crystal & case & method & remark & mean static dielectric constant at fixed strain & out-of-plane static dielectric constant at fixed strain & one third of the trace of the optical dielectric tensor & clamped static relative permittivity along a (long axis) & clamped static relative permittivity along b & low-frequency dielectric constant along [001], the polar axis, at constant strain \\
\hline
polar orthorhombic (Pca21) ZrO$_2$ with Ti on 6.25% of the cation sites & (001) film at +3% biaxial strain, one quasi-random Zr30Ti2O64 cell & r2SCAN+rVV10 & not checked against measurements & 31.9 & 34.4 & 5.10 & 22.1 & 39.0 & 34.4 \\